formula & symmetry & case & functional & remark & result \\
\hline
fcc titanium & - & - & WC & - & D(E) averaged from about 0.2 eV below to about 0.2 eV above E$_{F}$ 1.644 states/eV per atom; average v$_{F}$ 3.581 10⁵ m/s \\
Al5InAs3P3 & P1 & - & PBEsol & - & maximum distance from In to its first-shell neighbors 2.615 Å \\
GdLaPd4 & F-43m & +1% biaxial strain in the (001) plane & PBEsol & doubtful & D(E) averaged from about 0.2 eV below to about 0.2 eV above E$_{F}$ 0.464 states/eV per atom; spin polarization around the Fermi energy -29.57 % \\
ordered W$_{0.5}$Mo$_{0.5}$O$_{3}$ & Cmcm & -4.5% biaxial strain in the (001) plane & SevenNet-l3i5 (machine-learned potential) & - & mean atomic volume 13.5 Å³/atom \\
SrZrO$_{2}$I$_{2}$ & P4mm & - & SevenNet-0+D3(BJ) (machine-learned potential) & - & Voigt–Reuss–Hill shear modulus 23.24 GPa; Young's modulus (Voigt–Reuss–Hill average) 57.95 GPa; C11 121.8 GPa; C12 33.27 GPa; C13 17.11 GPa; C33 34.28 GPa \\
CaMg$_{14}$Nb & P$\bar{6}$m2 & - & r2SCAN+D3(BJ) & - & D(E) averaged from about 0.4 eV below to about 0.4 eV above E$_{F}$ 0.560 states/eV per atom \\
BiAsS$_{3}$ & - & two-dimensional crystal & TPSS & - & VBM depth below vacuum 5.86 eV \\
ScRh$_{6}$C$_{2}$Se$_{2}$ & Pm & - & PBE & doubtful: it includes the strain energy of another functional's geometry & ΔE$_{f}$ -0.14 eV/atom \\
GePb2C2 & R3m & - & LDA & - & mean atomic volume 18.5 Å³/atom \\
CdHgTe2 & P4/mmm & - & LDA (VWN) & - & D(E) averaged from about 0.2 eV below to about 0.2 eV above E$_{F}$ 0.507 states/eV per atom; average v$_{F}$ 6.551 10⁵ m/s \\
SnSi$_{2}$O$_{6}$ & C222 & - & PBEsol & - & electron band mass 0.61 m0 \\
Tm$_{2}$Ni$_{3}$Al$_{9}$ & Cmcm & - & PBE & - & ΔE$_{f}$ -0.55 eV/atom \\